Calculated properties

| Crystal | Space group | System | Theory | Remark | Result |
|---|---|---|---|---|---|
| ilmenite-type ZnGeO₃ | - | -1.5% biaxial strain in the (11-20) plane | rigid-ion Morse (force field) | - | energy relative to the unstrained structure 5.289 meV/atom; direction-averaged in-plane stress σ_ip (positive for tension) -5.963 GPa |
| Ru3As7P5 | P1 | +2% uniaxial strain along [010] | r2SCAN | - | energy relative to the unstrained structure 4.135 meV/atom; axial stress under uniaxial loading (tensile positive) 3.761 GPa |
| velikite (Cu₂HgSnS₄) | - | +2% uniaxial strain along [110], other dimensions held | PET-OMat-S (machine-learned potential) | - | energy relative to the unstrained structure 2.716 meV/atom; axial stress under uniaxial loading (tensile positive) 1.969 GPa |
| NaRhS2 | P-3m1 | +2% uniaxial strain along [11-20] | r2SCAN+D3(BJ)-ATM | - | energy relative to the unstrained structure 2.930 meV/atom; axial stress under uniaxial loading (tensile positive) 2.699 GPa |
| TlGaSSe | C2/m, #12 | +3% uniaxial strain along [100], other dimensions held | r2SCAN+rVV10 | - | energy relative to the unstrained structure 5.854 meV/atom; axial stress under uniaxial loading (tensile positive) 2.467 GPa |
| InGa₅As₃Sb₃ | P3m1, #156 | +2.4% biaxial strain in the (0001) plane, other dimensions held | r2SCAN | doubtful: two programs disagree under PBEsol | energy relative to the unstrained structure 13.11 meV/atom |
| wurtzite ZnS | P63mc | -4.5% uniaxial strain along [1-100] | Stillinger-Weber (force field) | - | energy relative to the unstrained structure 10.20 meV/atom; axial stress under uniaxial loading (tensile positive) -4.049 GPa |
| Cu₂SiS₃ | Cmc2₁, #36 | +2% uniaxial strain along [100] | WC | - | energy relative to the unstrained structure 2.150 meV/atom; axial stress under uniaxial loading (tensile positive) 2.110 GPa |